Calculated properties

triclinic GeO8Si2Sn [P1]; HSE06@PBE; calculated E_g 5.14 eV